Task: estimate the r2SCAN meta-GGA result for FeRh2B [Pnma].
Answer: plasma frequency 3.21 eV, Fermi-surface rms average of vF 3.32 ×10⁵ m/s, product of resistivity and mean free path 19.0 ×10⁻¹⁶ Ω m², lowest free-carrier plasma energy 2.92 eV, maximum Drude plasma frequency 3.52 eV and resistivity scaling figure of merit ρλ for the best axis 12.6 ×10⁻¹⁶ Ω m²

Task: estimate the r2SCAN meta-GGA result for YSc2Pd4Al [R-3m].
Answer: plasma frequency 3.52 eV, Fermi-surface rms average of vF 3.88 ×10⁵ m/s, product of resistivity and mean free path 16.8 ×10⁻¹⁶ Ω m², lowest free-carrier plasma energy 3.49 eV, maximum Drude plasma frequency 3.54 eV and resistivity scaling figure of merit ρλ for the best axis 16.4 ×10⁻¹⁶ Ω m²

Task: estimate the r2SCAN meta-GGA result for Ti3MoC3 [Cmcm].
Answer: plasma frequency 2.94 eV, Fermi-surface rms average of vF 3.64 ×10⁵ m/s, product of resistivity and mean free path 21.9 ×10⁻¹⁶ Ω m², lowest free-carrier plasma energy 2.64 eV, maximum Drude plasma frequency 3.32 eV and resistivity scaling figure of merit ρλ for the best axis 17.9 ×10⁻¹⁶ Ω m²

Q: What does r2SCAN meta-GGA give for Co3Pd3Pt2 [Cmmm]?
A: The plasma frequency is 5.69 eV, the Fermi-surface rms average of vF is 5.67 ×10⁵ m/s, the product of resistivity and mean free path is 10.5 ×10⁻¹⁶ Ω m², the lowest free-carrier plasma energy is 5.32 eV, the maximum Drude plasma frequency is 6.02 eV and the resistivity scaling figure of merit ρλ for the best axis is 9.24 ×10⁻¹⁶ Ω m².

Q: What does r2SCAN meta-GGA give for ZrVW [Imma]?
A: The plasma frequency is 4.01 eV, the Fermi-surface rms average of vF is 3.03 ×10⁵ m/s, the product of resistivity and mean free path is 10.3 ×10⁻¹⁶ Ω m², the lowest free-carrier plasma energy is 3.41 eV, the maximum Drude plasma frequency is 4.89 eV and the resistivity scaling figure of merit ρλ for the best axis is 7.37 ×10⁻¹⁶ Ω m².

Q: What does r²SCAN+rVV10 give for Sr2YbS3 [P-3m1]?
A: The plasma frequency is 0.95 eV, the Fermi-surface rms average of vF is 1.63 ×10⁵ m/s, the product of resistivity and mean free path is 162 ×10⁻¹⁶ Ω m², the lowest free-carrier plasma energy is 0.92 eV, the maximum Drude plasma frequency is 0.96 eV and the resistivity scaling figure of merit ρλ for the best axis is 147 ×10⁻¹⁶ Ω m².

Q: What does r2SCAN meta-GGA give for Eu5Ta4O15 [P-3m1]?
A: The plasma frequency is 0.46 eV, the Fermi-surface rms average of vF is 0.88 ×10⁵ m/s, the product of resistivity and mean free path is 338 ×10⁻¹⁶ Ω m², the lowest free-carrier plasma energy is 0.24 eV, the maximum Drude plasma frequency is 0.53 eV and the resistivity scaling figure of merit ρλ for the best axis is 254 ×10⁻¹⁶ Ω m².

Task: estimate the r2SCAN meta-GGA result for CrSi4P4 [P1].
Answer: plasma frequency 2.56 eV, Fermi-surface rms average of vF 4.48 ×10⁵ m/s, product of resistivity and mean free path 36.4 ×10⁻¹⁶ Ω m², lowest free-carrier plasma energy 1.77 eV, maximum Drude plasma frequency 3.20 eV and resistivity scaling figure of merit ρλ for the best axis 24.8 ×10⁻¹⁶ Ω m²

Task: estimate the r2SCAN meta-GGA result for Mg3Al [Imm2].
Answer: plasma frequency 7.61 eV, Fermi-surface rms average of vF 10.9 ×10⁵ m/s, product of resistivity and mean free path 9.78 ×10⁻¹⁶ Ω m², lowest free-carrier plasma energy 7.48 eV, maximum Drude plasma frequency 7.81 eV and resistivity scaling figure of merit ρλ for the best axis 9.19 ×10⁻¹⁶ Ω m²

Task: estimate the r²SCAN+rVV10 result for La4SbAsSe2 [P2/m].
Answer: plasma frequency 3.63 eV, Fermi-surface rms average of vF 6.19 ×10⁵ m/s, product of resistivity and mean free path 24.1 ×10⁻¹⁶ Ω m², lowest free-carrier plasma energy 3.43 eV, maximum Drude plasma frequency 3.85 eV and resistivity scaling figure of merit ρλ for the best axis 21.8 ×10⁻¹⁶ Ω m²

Task: estimate the r²SCAN+U result for Pu2O2Cl5 [Cmmm].
Answer: plasma frequency 1.98 eV, Fermi-surface rms average of vF 9.13 ×10⁵ m/s, product of resistivity and mean free path 114 ×10⁻¹⁶ Ω m², lowest free-carrier plasma energy 0.06 eV, maximum Drude plasma frequency 3.43 eV and resistivity scaling figure of merit ρλ for the best axis 38.1 ×10⁻¹⁶ Ω m²

Task: estimate the r2SCAN meta-GGA result for Ti3Zn2Al2 [Cmmm].
Answer: plasma frequency 2.36 eV, Fermi-surface rms average of vF 2.55 ×10⁵ m/s, product of resistivity and mean free path 24.4 ×10⁻¹⁶ Ω m², lowest free-carrier plasma energy 1.41 eV, maximum Drude plasma frequency 3.15 eV and resistivity scaling figure of merit ρλ for the best axis 14.6 ×10⁻¹⁶ Ω m²

Task: estimate the r²SCAN+rVV10 result for BaIn6Bi2 [P4/mmm].
Answer: plasma frequency 4.81 eV, Fermi-surface rms average of vF 7.70 ×10⁵ m/s, product of resistivity and mean free path 18.2 ×10⁻¹⁶ Ω m², lowest free-carrier plasma energy 4.80 eV, maximum Drude plasma frequency 4.83 eV and resistivity scaling figure of merit ρλ for the best axis 17.4 ×10⁻¹⁶ Ω m²

Task: estimate the r2SCAN meta-GGA result for NpAuGa [P63/mmc].
Answer: plasma frequency 3.42 eV, Fermi-surface rms average of vF 3.68 ×10⁵ m/s, product of resistivity and mean free path 16.5 ×10⁻¹⁶ Ω m², lowest free-carrier plasma energy 2.48 eV, maximum Drude plasma frequency 4.76 eV and resistivity scaling figure of merit ρλ for the best axis 8.97 ×10⁻¹⁶ Ω m²

Q: What does r²SCAN+rVV10 give for La2GeSe [Pmmn]?
A: The plasma frequency is 1.11 eV, the Fermi-surface rms average of vF is 3.19 ×10⁵ m/s, the product of resistivity and mean free path is 135 ×10⁻¹⁶ Ω m², the lowest free-carrier plasma energy is 0.94 eV, the maximum Drude plasma frequency is 1.33 eV and the resistivity scaling figure of merit ρλ for the best axis is 95.3 ×10⁻¹⁶ Ω m².

Q: What does r2SCAN meta-GGA give for CaLa2Au [P4mm]?
A: The plasma frequency is 2.58 eV, the Fermi-surface rms average of vF is 3.02 ×10⁵ m/s, the product of resistivity and mean free path is 24.6 ×10⁻¹⁶ Ω m², the lowest free-carrier plasma energy is 2.11 eV, the maximum Drude plasma frequency is 2.78 eV and the resistivity scaling figure of merit ρλ for the best axis is 21.5 ×10⁻¹⁶ Ω m².